{"formula": "GeTe2", "sg": "I-42d", "xc": "r2SCAN and r2SCAN+rVV10", "high-frequency relative permittivity": 10.9, "phonon contribution to the static permittivity": 4.04, "real part of the refractive index": 3.30, "birefringence δ": 0.133, "below-bandgap Fresnel reflectance": 0.286, "electronic polarizability [Å³ per formula unit]": 18.6}
{"formula": "TiP2O6F2", "sg": "P-3m1", "xc": "DFT-HSE06", "high-frequency relative permittivity": 2.96, "real part of the refractive index": 1.72, "birefringence δ": 0.198, "below-bandgap Fresnel reflectance": 0.070, "electronic polarizability [Å³ per formula unit]": 13.0}
{"formula": "clinocervantite (diantimony tetroxide)", "xc": "DFT-r2SCAN", "high-frequency relative permittivity": 4.79, "phonon contribution to the static permittivity": 14.7, "real part of the refractive index": 2.19, "birefringence δ": 0.163, "below-bandgap Fresnel reflectance": 0.139, "electronic polarizability [Å³ per formula unit]": 5.15, "observed": "SbO2 (cervantite, Pna21): refractive index = 2 (at 589 nm)"}
{"formula": "GaDy3O6", "sg": "Cmc21", "xc": "DFT-r2SCAN", "high-frequency relative permittivity": 3.88, "phonon contribution to the static permittivity": 9.45, "real part of the refractive index": 1.97, "birefringence δ": 0.038, "below-bandgap Fresnel reflectance": 0.107, "electronic polarizability [Å³ per formula unit]": 15.4}